{"formula": "CuAlSi2P4", "sg": "Pmn2_1", "xc": "DFT (r2SCAN)", "magnetization M [μB per atom]": 0.00}
{"formula": "ZrNiGe half-Heusler", "xc": "rev-vdW-DF2", "magnetization M [μB per atom]": 0.00}
{"formula": "PdCu4AgAu6", "sg": "Pmmm", "xc": "DFT (r2SCAN)", "magnetization M [μB per atom]": 0.00}
{"formula": "CaCd(AsO4)(OH)", "sg": "P2_12_12_1", "xc": "DFT (r2SCAN)", "magnetization M [μB per atom]": 0.00}
{"formula": "CaMgSi", "sg": "P-62m", "xc": "DFT (r2SCAN)", "magnetization M [μB per atom]": 0.00}
{"formula": "Mg3HgBe4F16", "sg": "P-4", "xc": "DFT (r2SCAN)", "magnetization M [μB per atom]": 0.00}
{"formula": "ordered Cs0.5Li0.5Zn6Al", "sg": "Amm2", "xc": "r2SCAN+rVV10", "magnetization M [μB per atom]": 0.00}
{"formula": "Mg4Ni4RuRh3In4", "sg": "P-43m", "xc": "DFT (r2SCAN)", "magnetization M [μB per atom]": 0.00}
{"formula": "In2(CN2)3", "sg": "P321", "xc": "DFT (r2SCAN)", "magnetization M [μB per atom]": 0.00}
{"formula": "LaScSi2B2O10", "sg": "Pc", "xc": "hybrid DFT (HSE06)", "magnetization M [μB per atom]": 0.00}
{"formula": "Li2BeGeS4", "sg": "I-4", "xc": "DFT (r2SCAN)", "magnetization M [μB per atom]": 0.00}
{"formula": "Si39C41", "sg": "P-4", "xc": "hybrid DFT (HSE06)", "magnetization M [μB per atom]": 0.00}
{"formula": "TiMnAl", "sg": "Cmcm", "xc": "DFT (r2SCAN)", "magnetization M [μB per atom]": 0.60}
{"formula": "TlInUS3", "sg": "Cmcm", "xc": "r2SCAN+rVV10", "remark": "the magnetic order is undecided", "magnetization M [μB per atom]": 0.00}
{"formula": "Ca3Cd8", "sg": "Immm", "xc": "DFT (r2SCAN)", "magnetization M [μB per atom]": 0.00}
{"formula": "Ta2CSeS", "sg": "P3m1", "xc": "r2SCAN+rVV10", "magnetization M [μB per atom]": 0.00}
{"formula": "Ni6Ag3Zn2In13", "sg": "P3m1", "xc": "DFT (r2SCAN)", "magnetization M [μB per atom]": 0.00}
{"formula": "La5As4Se", "sg": "Immm", "xc": "r2SCAN+rVV10", "magnetization M [μB per atom]": 0.00}
{"formula": "AcNb3O9", "sg": "P2_12_12_1", "xc": "DFT (r2SCAN)", "magnetization M [μB per atom]": 0.00}
{"formula": "Pb2Hf2Ge11O30", "sg": "P-31m", "xc": "r2SCAN+rVV10", "magnetization M [μB per atom]": 0.00}
{"formula": "CaMg8Hg22RuSe32", "sg": "P-42m", "xc": "r2SCAN+rVV10", "remark": "the magnetic order is undecided", "magnetization M [μB per atom]": 0.00}
{"formula": "Li3LuO3", "sg": "P21/m", "xc": "DFT (r2SCAN)", "magnetization M [μB per atom]": 0.00}
{"formula": "Hf3Os2AuHg", "sg": "Cmmm", "xc": "revTPSS", "magnetization M [μB per atom]": 0.00}
{"formula": "Fe2TcTl", "sg": "Cmcm", "xc": "DFT (r2SCAN)", "remark": "the magnetic order is undecided", "magnetization M [μB per atom]": 1.39}